Ag10Si4O13 (P-1) / r2SCAN meta-GGA / elastic constant (C45) 1.2 GPa / elastic constant (C46) 2.1 GPa / elastic constant (C56) 4.0 GPa
Zr4GaC2Bi (P-6m2) / r2SCAN meta-GGA / permittivity at 633 nm (ε1) -1.7 / permittivity at 633 nm (ε2) 16
Pb2CdCl6 (Pnnm) / r2SCAN+rVV10 / field gradient Vzz (Pb) 5.51 ×10²¹ V/m² / field gradient's asymmetry (Pb) 0.35 / field gradient Vzz (Cd) -1.23 ×10²¹ V/m² / field gradient's asymmetry (Cd) 0.13
ordered Cs0.5Li0.5AcO2 (Cmcm) / r2SCAN + SOC / r2SCAN gap with the coupling 3.28 eV
Rb3SrCd2Br9 (P-3m1) / r2SCAN+rVV10 / distance to the next valence band 0.00 eV
Zr2IrGa8 (P4/mmm) / r2SCAN meta-GGA (remark: metallic, and in good metals electrons carry most of the heat) / bulk over shear modulus 2.40 / longitudinal sound speed 4.65 km/s / transverse sound speed 2.40 km/s / mean sound speed 2.69 km/s / Debye temperature 311 K / minimum lattice thermal conductivity 0.79 W/(m K)
Pt4Sb3As (P-6m2) / r2SCAN meta-GGA / colour CIELAB (L*) 86 / colour CIELAB (a*) 1 / colour CIELAB (b*) 6 / colour CIELAB (C*) 6
Y2CrN3 (Immm) / r2SCAN meta-GGA / resistivity times mean free path along worst axis 435 ×10⁻¹⁶ Ω m²
LaNi2Au3 (Imm2) / r2SCAN meta-GGA / states at Fermi level with spin-orbit coupling 0.25 per eV per atom
TlMgFeCl5 (C2/c) / r2SCAN+U+rVV10 / mean spins with what they induce (Fe) 4 μB
Sc3PtGa3 (C2/m) / r2SCAN meta-GGA / electrons per atom (filled shells, Sc 3d) 1.7 / band centre from the Fermi level (filled shells, Sc 3d) -1.72 eV / electrons per atom (filled shells, Pt 5d) 8.9 / band centre from the Fermi level (filled shells, Pt 5d) -3.84 eV / electrons per atom (filled shells, Ga 4s) 1.2 / band centre from the Fermi level (filled shells, Ga 4s) -6.59 eV
Ca3Zn4Sn4 (Immm) / r2SCAN meta-GGA / colour CIELAB (L*) 82 / colour CIELAB (a*) 0.00 / colour CIELAB (b*) -2 / colour CIELAB (C*) 2
KRa4F10 (I4/m) / r2SCAN meta-GGA / states at the Fermi level 1.12 per eV per atom
C18H17Cl2NO5 (P1) / r2SCAN+rVV10 shifted to the HSE06 gap / calculated onset above band gap 1.05 eV / onset of direct absorption at 10 per μm 3.90 eV / direct absorption at 589 nm 0.00 per μm / efficiency of an ideal solar cell 0.5 μm thick by direct absorption 1.9 %
YPdZnGe2 (I-4m2) / r2SCAN meta-GGA / shear modulus 49.8 GPa / Young's modulus 130 GPa / Poisson ratio 0.30 / density 7.50 g/cm³ / hydrostatic bulk modulus 108 GPa / universal anisotropy index 0.11
Zr6AlSn (P4/mmm) / r2SCAN meta-GGA / mean Bader basin volume (Zr) 19.7 Å³ / mean Bader basin volume (Al) 24.2 Å³ / mean Bader basin volume (Sn) 30.4 Å³